Calculated properties

bulk o-Hf0.5Zr0.5O2 (space group Pca2_1), ordered alloy, at +2% biaxial strain in its (111) plane; r2SCAN+rVV10 (remark: not checked against measurements); spontaneous polarization normal to (111) (counted from cubic fluorite): 27.5 μC/cm²